SnZrPtSe<sub>6</sub> [#149]; rev-vdW-DF2; lowest optical phonon frequency at Γ (imaginary shown as negative) -75.92 cm^-1
PdPtFe<sub>4</sub> [#216]; r²SCAN+rVV10; formation enthalpy -0.1 eV/atom
GaNbO4 [Cmmm]; DFT (LDA); formation enthalpy -2.7 eV/atom
Cu<sub>4</sub>As<sub>6</sub>N<sub>12</sub>O [#217], pressurized to 12 GPa; hybrid DFT (HSE06); magnetic moment 0.2 μ_B/atom